Calculations on the Sb/O-terminated diamond (100) interface with r2SCAN with HSE06 band edges (remark: this method failed its lab check) yield an electron barrier of 2.67 eV and a hole barrier of 2.63 eV.
Calculations on amorphous SiO2/largely crystalline HfO2 with an oxide layer of 75% Sc and 25% Sm with r2SCAN with HSE06's opening (remark: a learned potential made the glass; 4f levels left out) yield a theoretical slab gap of 5.097 eV.